First-principles data

compound	case	functional	remark	minimum principal component of the elastic dipole tensor, charge state +2, Fermi level at the valence band maximum (positive for expansion) [eV]	second-largest principal value of the elastic dipole tensor P_ij at q = +2 with the Fermi level at the valence band edge (positive sign for expansion) [eV]	P_max(q = +2, E_F = E_VBM), largest eigenvalue of the elastic dipole tensor (positive = expansion) [eV]
monoclinic hafnia	complex formed by fluorine on the oxygen site and the hydrogen interstitial (F_{O}–H_{i}), most stable geometry for each charge state	DD-r²SCAN	the pair may not be bound; not checked against measurements	-5.5	1.4	9.1